Calculated properties

| crystal | system | theory | remark | result |
|---|---|---|---|---|
| pure-water hydrolysis of Si-O in Si(C6H5)(OH)2-OSiH3, a cluster model of a low-κ film or a silane monolayer | associative pathway in pure water, 3 extra explicit H2O | LC-ωPBE-D3(BJ)/SMD//B3LYP-D4 | this method missed its lab check | ΔG‡(25 °C, largest rise from reactants or any earlier minimum) 83.7 kJ/mol; log10 of the per-bond transition state theory rate in s⁻¹ at 25 °C in pure H2O -1.9 |
| aqueous oxidation of the Si-Sb bond of Si(OH)3-SbH2 (a cluster model of antimony-doped silicon) by peracetic acid | 3 addl. explicit H2O, 1 M etchant, alt. path (not lowest found), stepwise oxidation | ωB97M-V/C-PCM//B3LYP-D4 | this method missed its lab check | ΔG‡(25 °C, largest rise from reactants or any earlier minimum) 94.5 kJ/mol |
| Si–Ge scission in SiGe by F⁻(aq) with NH4⁺(aq) (cluster model: Si(GeH3)3-GeH3) | 3 extra explicit H2O, [preassociated etchant] = 1 M, associative mechanism | r2SCAN-D4/SMD//B3LYP-D4 | this method missed its lab check; ωB97M-V's barriers for Ge and SiGe are far above those from measured etch rates | ΔG‡(25 °C, largest rise from reactants or any earlier minimum) 115.2 kJ/mol; log10 of the Eyring rate constant per bond (s⁻¹) at 25 °C and 1 M preassociated etchant -7.4 |
| the aqueous cleavage of the Si-N bond of Si(OH)3-NHSi(CH3)3 (a cluster model of SiCN) by HF with H3O⁺ | 3 further explicit waters, etchant at 1 mol/L, its parts already together, associative path | PBE0-D3(BJ)/SMD//B3LYP-D4 | this method missed its lab check; ωB97M-V's Si-N barriers are far below those from measured etch rates | ΔG‡(25 °C, largest rise from reactants or any earlier minimum) 33.7 kJ/mol; log10 of the Eyring rate constant per bond (s⁻¹) at 25 °C and 1 M preassociated etchant 6.9 |
| aqueous oxidation of the Si-P bond of SiH2(OH)-PH2 (a cluster model of phosphorus-doped silicon) by H2O2 with HCl | 3 further explicit waters, etchant at 1 mol/L, its parts already together, a second alternative to the lowest path found, multistep oxidation | ωB97M-V/C-PCM//B3LYP-D4 | this method missed its lab check; probably too high, as this functional overestimates saddles with a long O-O bond | ΔG‡(25 °C, largest rise from reactants or any earlier minimum) 98.4 kJ/mol |
| cleavage of the Ta–O bond by H3PO4 in water for the TaO(OH)2-OTaO(OH)2 cluster model of Ta2O5 | 1 M etchant, 2 more waters treated explicitly, bond from the metal to the incoming group forms first | ωB97M-V/C-PCM//B3LYP-D4 | this method missed its lab check; a lower path may exist; the metal has fewer neighbors than in many solids, so may react far more easily than its film; the metal may hold too few waters; ωB97M-V's barriers on metals are below measured ones; forms with a further bridge, which can be much lower, were left out | ΔG‡(25 °C, largest rise from reactants or any earlier minimum) 93.8 kJ/mol; log10 of the pseudo-first-order Eyring rate constant per bond in s⁻¹ at 25 °C and 1 mol/L etchant -3.6 |
| the aqueous cleavage of the Si-O bond of Si(CH2OH)(OH)2-OSiH3 (a cluster model of a low-k film or a silane's monolayer) by F⁻ | 3 further explicit waters, etchant at 1 mol/L, associative path | ωB97M-V/SMD//B3LYP-D4 | this method missed its lab check | ΔG‡(25 °C, largest rise from reactants or any earlier minimum) 54.7 kJ/mol; log10 of the pseudo-first-order Eyring rate constant per bond in s⁻¹ at 25 °C and 1 mol/L etchant 3.2; log10 of the dilute-limit bimolecular TST rate constant per bond in M⁻¹ s⁻¹ at 25 °C 3.2 |
| silicon nitride wet-etch step in which water, aided by H3PO4, cleaves the Si-N bond of the model cluster Si(NHSiH3)2(NH2)-NH2 in aqueous solution | 3 added explicit waters, c(etchant) = 1 mol/L, along the associative path | PBE0-D3(BJ)/SMD//B3LYP-D4 | this method missed its lab check; another of the molecules may react from a side branch more easily; ωB97M-V's Si-N barriers are far below those from measured etch rates | ΔG‡(25 °C, largest rise from reactants or any earlier minimum) 51.2 kJ/mol; log10 of the pseudo-first-order Eyring rate constant per bond in s⁻¹ at 25 °C and 1 mol/L etchant 3.8 |
| B-O bond-breaking reaction in wet etching of borosilicate glass (modeled as a BF2-OSi(OH)3 cluster) by aqueous H2F3⁻ | 3 added explicit waters, c(etchant) = 1 mol/L, along the associative path | PBE0-D3(BJ)/SMD//B3LYP-D4 | this method missed its lab check | Δ‡G at 25 °C (greatest increase from the reactants or any preceding local minimum, counting those off the path) 89.4 kJ/mol; log10 of the pseudo-first-order Eyring rate constant per bond in s⁻¹ at 25 °C and 1 mol/L etchant -2.9 |
| the aqueous cleavage of the Si-Ge bond of SiH2(OH)-GeH3 (a cluster model of SiGe) by water (helped by H3PO4) | 3 further explicit waters, etchant at 1 mol/L, direct path with no adduct | r2SCAN-D4/SMD//B3LYP-D4 | this method missed its lab check; ωB97M-V's barriers for Ge and SiGe are far above those from measured etch rates | ΔG‡(25 °C, largest rise from reactants or any earlier minimum) 92.9 kJ/mol; log10 of the pseudo-first-order Eyring rate constant per bond in s⁻¹ at 25 °C and 1 mol/L etchant -3.5 |
| Si–O bond cleavage by HF in the low-k organosilicate cluster model Si(CH3)F2-OSiH3 in aqueous solution | 3 added explicit waters, c(etchant) = 1 mol/L, along the associative path | r2SCAN-D4/SMD//B3LYP-D4 | this method missed its lab check | ΔG‡(25 °C, largest rise from reactants or any earlier minimum) 48.7 kJ/mol; log10 of the pseudo-first-order Eyring rate constant per bond in s⁻¹ at 25 °C and 1 mol/L etchant 4.3 |
| cleavage of the Y–O bond by H3PO4 in water for the Y(OH)F(H2O)-OY(OH)2(H2O) cluster model of Y2O3 | 1 M etchant, 3 more waters treated explicitly, bond from the metal to the incoming group forms first | PBE0-D3(BJ)/SMD//B3LYP-D4 | this method missed its lab check; the vibrations don't confirm a saddle; the metal has fewer neighbors than in many solids, so may react far more easily than its film; the metal may hold too few waters; ωB97M-V's barriers on metals are below measured ones; forms with a further bridge, which can be much lower, were left out | ΔG‡(25 °C, largest rise from reactants or any earlier minimum) 39.6 kJ/mol; log10 of the pseudo-first-order Eyring rate constant per bond in s⁻¹ at 25 °C and 1 mol/L etchant 5.9 |
| aqueous cleavage of the Si-O bond of Si(CH=CH2)(CH3)2-OSiH3 (a cluster model of a silylated oxide or low-k film) by HF2⁻ | 3 added explicit waters, c(etchant) = 1 mol/L, along the associative path | LC-ωPBE-D3(BJ)/SMD//B3LYP-D4 | this method missed its lab check | ΔG‡(25 °C, largest rise from reactants or any earlier minimum) 82.9 kJ/mol; log10 of the pseudo-first-order Eyring rate constant per bond in s⁻¹ at 25 °C and 1 mol/L etchant -1.7 |
| splitting of the Si–H bond of the silicon-mimicking cluster Si(SiH3)2(OH)-H by a water molecule with NH3 assisting in aqueous media | explicit solvation by 3 further H2O, 1 mol dm⁻³ etchant, associative mechanism as an alternative to the lowest route found | LC-ωPBE-D3(BJ)/SMD//B3LYP-D4 | this method missed its lab check | ΔG‡(25 °C, largest rise from reactants or any earlier minimum) 74.1 kJ/mol |
| cleavage of the Al–N bond by H2SO4 in water for the Al(OH)2(H2O)-NHAl(OH)2(H2O) cluster model of AlN | with 3 extra waters treated explicitly, 1 mol L⁻¹ preassembled etchant, metal first coordinates the incoming group | ωB97M-V/SMD//B3LYP-D4 | this method missed its lab check; the metal has fewer neighbors than in many solids, so may react far more easily than its film; the metal may hold too few waters; ωB97M-V's barriers on metals are below measured ones; forms with a further bridge, which can be much lower, were left out | ΔG‡(25 °C, largest rise from reactants or any earlier minimum) 76.4 kJ/mol; log10 of the Eyring rate constant per bond (s⁻¹) at 25 °C and 1 M preassociated etchant -0.6 |
| aqueous reaction Si(NHSiH3)2F-NHSiH3 + HF + H3PO4 (Si–N cleavage, silicon nitride cluster model) | associative mechanism, not the lowest pathway located, 3 additional explicit waters, preformed etchant complex at 1 mol/L | PBE0-D3(BJ)/SMD//B3LYP-D4 | this method missed its lab check; ωB97M-V's Si-N barriers are far below those from measured etch rates | ΔG‡(25 °C, largest rise from reactants or any earlier minimum) 42.1 kJ/mol |
| NH3-aided hydrolytic Si-O bond rupture in Si(OH)3-OGe(OH)3 in water, a cluster model of SiGe's oxide | 3 added explicit waters, c(etchant) = 1 mol/L, along the associative path | ωB97M-V/SMD//B3LYP-D4 | this method missed its lab check | ΔG‡(25 °C, largest rise from reactants or any earlier minimum) 54.6 kJ/mol; log10 of the pseudo-first-order Eyring rate constant per bond in s⁻¹ at 25 °C and 1 mol/L etchant 3.2; log10 of the dilute-limit bimolecular TST rate constant per bond in M⁻¹ s⁻¹ at 25 °C 3.4 |
| NH3-promoted aqueous-phase hydrolysis of the Si-Ge linkage in the SiH3-GeH3 cluster representing SiGe | explicit solvation by 3 extra waters, 1 molar etchant, direct channel, not via an adduct | PBE0-D3(BJ)/SMD//B3LYP-D4 | this method missed its lab check; ωB97M-V's barriers for Ge and SiGe are far above those from measured etch rates | ΔG‡(25 °C, largest rise from reactants or any earlier minimum) 66.0 kJ/mol; log10 of the pseudo-first-order Eyring rate constant per bond in s⁻¹ at 25 °C and 1 mol/L etchant 1.2 |
| aqueous cleavage of the Si-Si bond of SiH(OSiH3)(SiH3)-SiH3 (a cluster model of silicon's native oxide) by acid hydrolysis with H3O⁺ | explicit solvation by 3 extra waters, 1 molar etchant, direct channel, not via an adduct | PBE0-D3(BJ)/SMD//B3LYP-D4 | this method missed its lab check; probably too high, as the hydronium must stay beside the bond | ΔG‡(25 °C, largest rise from reactants or any earlier minimum) 161.0 kJ/mol; log10 of the pseudo-first-order Eyring rate constant per bond in s⁻¹ at 25 °C and 1 mol/L etchant -15.4 |
| the aqueous cleavage of the Ge-O bond of Ge(OH)3-OSiH3 (a cluster model of SiGe's oxide) by OH⁻ | 6 further explicit waters, etchant at 1 mol/L, an alternative to the lowest path found, associative path | ωB97M-V/C-PCM//B3LYP-D4 | this method missed its lab check | ΔG‡(25 °C, largest rise from reactants or any earlier minimum) 34.9 kJ/mol |
| cleavage of the Zr–O bond by H3PO4 in water for the Zr(OH)3-OZr(OH)3 cluster model of ZrO2 | no explicit water beyond the model, etchant concentration 1 mol·L⁻¹, initial binding of the new group at the metal | ωB97M-V/C-PCM//B3LYP-D4 | this method missed its lab check; the metal has fewer neighbors than in many solids, so may react far more easily than its film; the metal may hold too few waters; ωB97M-V's barriers on metals are below measured ones; forms with a further bridge, which can be much lower, were left out | Δ‡G at 25 °C (greatest increase from the reactants or any preceding local minimum, counting those off the path) 78.6 kJ/mol; log10 of the pseudo-first-order Eyring rate constant per bond in s⁻¹ at 25 °C and 1 mol/L etchant -1.0 |
| splitting of the silicon model compound SiF3-SiH2F at the Si-Si bond by HF in water | 3 added explicit waters, c(etchant) = 1 mol/L, along the associative path | DLPNO-CCSD(T)/CBS//B3LYP-D4 plus ωB97M-V/SMD solvation | this method missed its lab check | Δ‡G at 25 °C (greatest increase from the reactants or any preceding local minimum, counting those off the path) 111.3 kJ/mol; log10 of the pseudo-first-order Eyring rate constant per bond in s⁻¹ at 25 °C and 1 mol/L etchant -6.7 |
| oxidation of the Si–Ge bond in the SiGe cluster model Si(GeH3)(OH)2-GeH3 by H2O2 in aqueous solution | 1 mol/L etchant, direct one-step oxidation, no extra explicit H2O | r2SCAN-D4/SMD//B3LYP-D4 | this method missed its lab check; ωB97M-V's barriers for Ge and SiGe are far above those from measured etch rates | ΔG‡(25 °C, largest rise from reactants or any earlier minimum) 69.2 kJ/mol; log10 of the pseudo-first-order Eyring rate constant per bond in s⁻¹ at 25 °C and 1 mol/L etchant 0.7 |
| oxidation of the Si–Ge bond in the SiGe cluster model SiH(GeH3)(OH)-GeH3 by H2SO5 in aqueous solution | microsolvated by 3 additional waters, 1 M etchant with its components preassociated, oxidation via a stepwise route | ωB97M-V/C-PCM//B3LYP-D4 | this method missed its lab check; probably too high, as this functional overestimates saddles with a long O-O bond; ωB97M-V's barriers for Ge and SiGe are far above those from measured etch rates | ΔG‡(25 °C, largest rise from reactants or any earlier minimum) 103.8 kJ/mol; log10 of the Eyring rate constant per bond (s⁻¹) at 25 °C and 1 M preassociated etchant -5.4 |